At the GGA-PBEsol level, a (110)-oriented film of NbO (around 10 angstroms thick, outermost niobium swapped out for antimony) shows a density of states within about 0.2 eV of the Fermi energy of 0.537 states/eV per atom.
At the SevenNet-l3i5 (machine-learned potential) level, ordered NiZr$_{0.875}$Ti$_{0.125}$ [I4/mmm, no. 139] shows an ω$_{max}$(Γ) of the simulation cell of 221.4 cm^-1 and an excess enthalpy over a mechanical mixture of I4/mmm NiTi and I4/mmm NiZr of 18.54 meV/atom.
At the r²SCAN level, La$_{2}$Zr$_{2}$O$_{5}$Te$_{2}$(101) surface [I4/mmm, no. 139] (film thickness 12.2 Å) shows an electron affinity (EA) of 1.95 eV.
At the r²SCAN+D3(BJ) level, a niobium dopant on a copper site (site 2 of 2) in kesterite Cu$_{2}$ZnGeTe$_{4}$ (1 in every 8 substituted) shows a substitutional energy of 1.46 eV.
At the LAK level, neutral copper at an interstitial site in MgIn$_{2}$Se$_{4}$ [P$\bar{4}$2m, no. 111] (28-atom cell, chemical potentials of the pure elements) (remark: doubtful: it includes the strain energy of another functional's geometry) shows a formation enthalpy of 1.10 eV.
According to AM05, a gallium dopant on a silicon site (6-fold site) in Pt$_{2}$Si$_{3}$ [P6$_{3}$/mmc, no. 194] (1 in every 24 substituted) (remark: doubtful: it includes the strain energy of another functional's geometry) has a substitutional energy of -0.41 eV.
According to HISS, CaAuAs(11$\bar{2}$0) surface [P6$_{3}$mc, no. 186] (film thickness 4.4 Å) has an electron affinity (EA) of 3.31 eV.
According to r²SCAN, a neutral missing palladium atom in MnPd$_{2}$Au [P4/mmm, no. 123] (32-atom cell, chemical potentials of the pure elements) has a formation enthalpy of 1.41 eV.
At the DFT-LDA level, Li$_{2}$CdSiS$_{4}$(100) surface [I$\bar{4}$, no. 82] (film thickness 14.0 Å) shows a valence band maximum below the vacuum level of 5.90 eV.
According to r²SCAN, an arsenic dopant on a zinc site in wurtzite ZnO (1 in every 24 substituted) has a lattice parameter a of 3.252 angstrom, a length of lattice vector c of 5.221 angstrom, an average distance from the dopant site to its 4 nearest neighbors of 2.067 angstrom and an atomic volume change ΔΩ/Ω$_{0}$ of 1.612 %.
According to r²SCAN+SOC, a neutral tin-on-gold antisite defect in AuCu$_{4}$Sn$_{3}$ [Pmm2, no. 25] (32-atom cell, chemical potentials of the pure elements) has a formation enthalpy of -0.52 eV.
At the r²SCAN+SOC level, ZrS(100) surface [P4/nmm, no. 129] (film thickness 8.9 Å) shows a work function of 3.18 eV.
At the PET-OMat-S (machine-learned potential) level, an iodine dopant on a tellurium site (site 3 of 3) in SiTe [P$\bar{3}$m1, no. 164] (1 in every 24 substituted) (remark: doubtful: it includes the strain energy of another functional's geometry) shows a substitutional energy of 0.20 eV.
At the MACE-MPA-0+D3(BJ) (machine-learned potential) level, BaPbHgO$_{2}$Br$_{2}$ [Cm, no. 8] shows a softest optical mode frequency at q = 0 (negative if unstable) of 47.30 cm^-1.
At the r²SCAN+SOC level, L12 Pt$_{3}$Ag(311) surface [Pm$\bar{3}$m, no. 221] (film thickness 7.1 Å) shows a work function of 5.20 eV.
According to r²SCAN+SOC, a sheet of Hf2TaS4Se2 [C2/m] (1 layer) (remark: doubtful: it includes the strain energy of another functional's geometry) has a formation enthalpy of -1.47 eV atom⁻¹.
At the HSE level, Rh$_{5}$Pd(101) surface [P4/mmm, no. 123] (film thickness 10.4 Å) shows a work function of 4.71 eV.
According to r²SCAN+SOC, the (11-20) surface of AuPd2InSn2 [P-3m1] (4.6 Å film) has a work function of 4.60 eV.
At the GGA-PBEsol level, CrIrAl$_{2}$(110) surface [Fm$\bar{3}$m, no. 225] (film thickness 6.4 Å) shows a mean nearest-neighbor separation of 2.554 angstrom, a z$_{max}$ − z$_{min}$ of the slab's atomic positions of 4.467 angstrom and a minimum distance between any two atoms of 2.501 angstrom.
According to r²SCAN+D4, CaMgGa$_{3}$(100) surface [I$\bar{4}$m2, no. 119] (film thickness 4.2 Å) has a density of states within about 0.2 eV of the Fermi energy of 0.393 states/eV per atom.
According to PET-OMAD-S (machine-learned potential), Sc$_{2}$HfIr$_{2}$ [P$\bar{3}$m1, no. 164] (remark: without LO-TO splitting) has a highest phonon wavenumber at q = 0 (without LO–TO splitting) of 252 cm^-1.
At the HSE12s+SOC level, a (001)-oriented film of Lu$_{2}$ZrO$_{5}$ (ca. 11 Å thick, in the ordered crystal's own setting, outermost Lu sites occupied by La) shows an electron affinity (EA) of 0.68 eV.
According to HISS, Ag$_{2}$HgGeS$_{3}$Te(010) surface [Cm, no. 8] (film thickness 12.0 Å) has a calculated minimum direct energy gap of 2.204 eV.
According to PET-OMat-S (machine-learned potential), FeGa$_{4}$In [I4/mcm, no. 140] has a V/N of 17.7 Å3/atom.
According to PET-OMat-S (machine-learned potential), Pd$_{2}$Au$_{3}$In$_{8}$ [Cmmm, no. 65] has a V/N of 22.7 Å3/atom.
At the SCAN+rVV10 level, TaAu$_{5}$ [C2/m, no. 12] shows a calculated electronic band gap of 0.00 eV.
At the PET-OMAD-S (machine-learned potential) level, Y$_{3}$Cu$_{2}$(100) surface [Cmmm, no. 65] (film thickness 6.6 Å) shows a surface energy γ of 1.12 J m-2.
According to HSE, a niobium dopant on a chromium site in CrFeAs [P$\bar{6}$2m, no. 189] (1 in every 9 substituted) (remark: not the ground state) has a density of states within about 0.4 eV of the Fermi energy of 0.281 states/eV per atom, a spin polarisation in the vicinity of the Fermi level of -9.71 %, a total magnetic moment per cell of 44.79 Bohr magnetons and a highest spin magnetic moment among all atomic sites of 3.193 Bohr magnetons.
According to r²SCAN-L, a bismuth dopant on an antimony site in LaYSbTe [R3m, no. 160] (1 in every 7 substituted) has a density of states within about 0.4 eV of the Fermi energy of 0.474 states/eV per atom.
According to mBJ, P substituting for S (next to 4 Cd) in BeCd4S5 [I-4] (1 in 15) has a calculated largest energy gap near the Fermi level of 1.899 eV and a calculated energy separation between the highest filled and lowest empty states of 0.620 eV.
At the PET-OMat-S (machine-learned potential) level, a neutral missing palladium atom (site 5 of 5) in YTi$_{3}$Pd$_{12}$ [P4/mmm, no. 123] (32-atom cell, chemical potentials of the pure elements) shows a formation enthalpy of 2.19 eV.
At the r²SCAN level, UAuSn(11$\bar{2}$0) surface [P6$_{3}$/mmc, no. 194] (film thickness 10.0 Å) shows a work function of 3.93 eV.